Calculated properties

At the HSE06-D3(BJ)//r2SCAN+rVV10 level, the reaction SiH4(g) → SiH3* + H* (dissociative adsorption) at the two atoms of one dimer (bare Ge and bare Ge) on Ge(001)-(2×1):H surface, apart from the reacting sites (periodic surface cell, 2.56 nm²) (remark: r2SCAN+rVV10 missed its lab check on barriers) shows an energy barrier measured from the adsorbed state of 0.62 eV, a transition state energy with respect to the isolated reactants of 0.17 eV, an activation energy for the back reaction of 1.96 eV and an Ea,overall (largest energy increase from any state to a later one) of 0.62 eV. At the rev-vdW-DF2//r2SCAN+rVV10 level, the reaction O-H* + O-Hf(OH)3* → (O)2Hf(OH)2* + H2O (condensation; following O-H* + HfCl4 → O-HfCl3* + HCl and then O-HfCl3* + H2O → O-HfCl2(OH)* + HCl and then O-HfCl2(OH)* + H2O → O-HfCl(OH)2* + HCl and then O-HfCl(OH)2* + H2O → O-Hf(OH)3* + HCl; the grafted Hf is bonded to two O and one OH of the surface) on hydroxylated monoclinic HfO2(-111) surface with terminal and bridging OH densities of 2.3 and 2.3 nm⁻², respectively (periodic surface cell, 1.31 nm²) (remark: not checked against measurements) shows an Ea of 0.83 eV, a reverse reaction barrier relative to the adsorbed product state of 0.17 eV and an overall reaction barrier, maximum energy rise from any state to a subsequent state, including product desorption of 1.72 eV. According to HSE06-D3(BJ)//r2SCAN+rVV10, the reaction Mo(MeCp)(CO)2(NO) → Mo(MeCp)(CO)(NO)* + CO (Mo(MeCp)(CO)2(NO) = dicarbonyl(methylcyclopentadienyl)(nitrosyl)molybdenum) on amorphous SiO2 with 4.1 OH per nm² (1.45 nm² cell) (remark: r2SCAN+rVV10 missed its lab check on barriers; a lower path may exist; one patch of a glass that a learned potential made; the slab has a lower form) has a reaction barrier from the adsorbed state of 2.11 eV and a TS energy relative to separated reactants of 0.79 eV. At the r2SCAN+rVV10 level, the ligand transfer Cl* + HCOOH → HCOO* + HCl, which hands HCOO to a top Co atom (originally bonded to 5 Cl) on (10-14) CoCl2 surface (1.49 nm^2 surface supercell) (remark: this method missed its lab check on barriers) shows an energy barrier from the adsorbed state of 0.95 eV, a TS energy relative to separated reactants of 0.04 eV, an activation energy of the reverse reaction, measured from the adsorbed products of 0.05 eV and an overall activation energy with desorption included, taken as the largest climb from any state to a later one of 1.24 eV.